Q: What does MS1 give for La3PAs2 in Immm?
A: The E_f is -1.66 eV/atom.

Q: What does HISS give for orthorhombic PtAg2Cu in No. 65?
A: The computed bandgap is 0.00 eV.